Simulation summary

Tl5S2Br (space group No. 140) / r²SCAN+rVV10 / formation enthalpy -0.54 eV per atom
Y4Ru2Pd (space group No. 166) / r2SCAN / optical absorption per unit volume of a small spherical particle in water between 400 and 700 nm 19 μm²/μm³ / optical absorption per unit volume of a small spherical particle in water between 700 and 1350 nm 4.6 μm²/μm³
Nb2Ni3Ga (space group No. 194) / r2SCAN / ε2 at 0.5 eV excluding the intraband (Drude) term 66 / ε2 at 0.75 eV excluding the intraband (Drude) term 68 / ε2 at 1 eV excluding the intraband (Drude) term 54 / ε2 at 1.25 eV excluding the intraband (Drude) term 42 / ε2 at 1.5 eV excluding the intraband (Drude) term 32 / ε2 at 2 eV excluding the intraband (Drude) term 29
CaY2Se4 (space group No. 10) / r²SCAN+rVV10 / slope of Eg versus pressure -55.1 meV/GPa / computed bandgap volume deformation potential αV 2.54 eV / computed volume deformation potential of the minimum direct band gap 2.54 eV / bulk modulus 46.1 GPa
BaAlSi (space group No. 194) / r2SCAN / ħω_p (intraband, unscreened) 3.34 eV / minimum unscreened plasma energy over polarizations 2.24 eV / ħω of the lowest plasmon 11.21 eV / percentage of solar radiation absorbed by an opaque slab 61 % / light transmittance τv of a 10 nm layer 38 % / spectral width of the indefinite-permittivity range 0.20 eV
NaCr(CO3)(SO4) (space group No. 4) / r²SCAN+U / mean atoms-in-molecules (AIM) basin volume for Na 9.9 Å3 / mean atoms-in-molecules (AIM) basin volume for Cr 8.1 Å3 / mean atoms-in-molecules (AIM) basin volume for C 3.2 Å3 / mean atoms-in-molecules (AIM) basin volume for S 3.4 Å3 / mean atoms-in-molecules (AIM) basin volume for O 15.7 Å3
C12H12CdI2N2 (space group No. 15) / r²SCAN+rVV10 / formation enthalpy -0.13 eV per atom
MgAg6Ga2 (space group No. 12) / r2SCAN / mean atoms-in-molecules (AIM) basin volume for Mg 6.0 Å3 / mean atoms-in-molecules (AIM) basin volume for Ag 18.8 Å3 / mean atoms-in-molecules (AIM) basin volume for Ga 17.3 Å3
Cs2Rb3NaCl6 (space group No. 12) / r²SCAN+rVV10 shifted to the HSE06 gap / refractive index in the long-wavelength limit 1.57 / ε∞ 2.46 / real part of the complex refractive index at 589 nm 1.58 / birefringence Δn at long wavelengths 0.002 / birefringence value (Δn) at λ = 589 nm 0.002 / νd 49
Ti6Co2N (space group P21/c) / r2SCAN / closest Ti–N contact distance 2.05 Å / closest Ti–Co contact distance 2.32 Å
Ba2RhZn3Sn4 (space group No. 115) / r2SCAN / optical absorption per unit volume of a small spherical particle in water between 400 and 700 nm 19 μm²/μm³ / optical absorption per unit volume of a small spherical particle in water between 700 and 1350 nm 6.2 μm²/μm³
copper indium disulfide (space group No. 160) / r2SCAN / density of states at the Fermi level 0.089 per eV per atom